r²SCAN run on LiSi₁₁B₆ (Cmce, #64) finished: bulk modulus = 106 GPa
r²SCAN+rVV10 run on Ca₂ZnSb₂O₈ (C2/m, #12) finished: bulk modulus = 120 GPa
r²SCAN run on CuBe₂BS₄ (I4̄, #82) finished: bulk modulus = 109 GPa
r²SCAN run on La₃Y₅Pd₄ intermetallic (P4/mmm, #123) finished: bulk modulus = 57 GPa
r²SCAN run on LiGa₂ intermetallic (Imma, #74) finished: bulk modulus = 47 GPa
LDA run on LaPtO (Cmcm) finished: bulk modulus = 96 GPa
r²SCAN run on nickel palladium oxide (NiPdO₃) (R3̄, #148) finished: bulk modulus = 209 GPa
r²SCAN run on Zr₄Mo intermetallic (C2/m, #12) finished: bulk modulus = 104 GPa
r²SCAN run on CoAsTe (P2₁3, #198) finished: bulk modulus = 114 GPa
r²SCAN run on Ga₄OSe₄ (P2/m, #10) finished: bulk modulus = 19 GPa
r²SCAN run on chromium silicide (Cr₃Si₄) (I4/mmm, #139) finished: bulk modulus = 222 GPa
r²SCAN run on Ti₃Ta₅ intermetallic (P4̄m2, #115) finished: bulk modulus = 168 GPa
GGA-PBEsol run on SrTaN2 (R-3m) finished: bulk modulus = 199 GPa
r²SCAN+rVV10 run on CuAsTeSe (C2/m, #12) finished: bulk modulus = 38 GPa
r²SCAN+rVV10 run on AgAuSb₂Te₂ (Cc, #9) finished: bulk modulus = 34 GPa
r²SCAN run on silver palladium oxide (AgPd₄O₅) (P4₂/m, #84) finished: bulk modulus = 157 GPa
r²SCAN+rVV10 run on Nd₂O₂(SO₄) (C2/c, #15) finished: bulk modulus = 127 GPa
r²SCAN run on Fe₂Co intermetallic (P3̄m1, #164) finished: bulk modulus = 198 GPa
r²SCAN run on MnCu intermetallic (P4/nmm, #129) finished: bulk modulus = 114 GPa
r²SCAN+rVV10 run on Ir₂Si₃S₃ (R3̄, #148) finished: bulk modulus = 152 GPa
r²SCAN run on BaSiO₃ (C2/c, #15) finished: bulk modulus = 69 GPa
GGA-PBEsol run on La₈Mg intermetallic (I4/mmm, #139) finished: bulk modulus = 28 GPa
r²SCAN run on Hg2SiSe4 (I-42m) finished: bulk modulus = 31 GPa
r²SCAN run on iridium tin antimonide (Ir₂SnSb) (Pmc2₁, #26) finished: bulk modulus = 148 GPa